{"formula": "clean TiN(100)", "case": "MoO2Cl2 adsorbed on a full inhibitor layer of bis(dimethylamino)dimethylsilane (bound by SiMe2(NMe2)2 → SiC4H12N* + C2H6N*; 1.1 per nm²), less one molecule per cell,, supercell area of 1.78 nm²", "xc": "r²SCAN+rVV10", "remark": "its electronic state is in doubt", "shortest adsorbate–surface Mo–N distance (Mo of the adsorbate, N of the surface) [Å]": 2.04, "shortest adsorbate–surface O–Ti distance (O of the adsorbate, Ti of the surface) [Å]": 1.91, "vertical distance of the precursor's Mo above the undisturbed layer's highest heavy atom [Å]": -1.0, "net QTAIM (Bader) charge of the adsorbed species [e]": -1.73}
{"formula": "NH2/OH/NH-terminated amorphous Si2N2O (1.7, 3.4 and 3.4 groups/nm², respectively)", "case": "MoCl5 adsorbed, supercell area of 1.18 nm²", "xc": "r²SCAN+rVV10", "remark": "includes a surface proton's move; one patch of a glass that a learned potential made; the slab has a lower form", "shortest adsorbate–surface Mo–N distance (Mo of the adsorbate, N of the surface) [Å]": 1.91, "shortest adsorbate–surface Cl–H distance (Cl of the adsorbate, H of the surface) [Å]": 2.00, "maximum fractional increase in the molecule's Mo-Cl bond length upon adsorption [%]": 12, "net QTAIM (Bader) charge of the adsorbed species [e]": -0.55}
{"formula": "amorphous Si3N4 with 4.3 F and 4.3 NH per nm²", "case": "MoCl5 adsorbed, 1.16 nm² cell", "xc": "r²SCAN+rVV10", "remark": "one patch of a glass that a learned potential made; the slab has a lower form", "shortest adsorbate–surface Mo–N distance (Mo of the adsorbate, N of the surface) [Å]": 2.30, "shortest adsorbate–surface Cl–H distance (Cl of the adsorbate, H of the surface) [Å]": 2.37, "maximum fractional increase in the molecule's Mo-Cl bond length upon adsorption [%]": 5, "net QTAIM (Bader) charge of the adsorbed species [e]": -0.15}